We ran r²SCAN+rVV10 on Ba6AgO2 [C2/c] and found that its formation enthalpy is -1.26 eV/atom.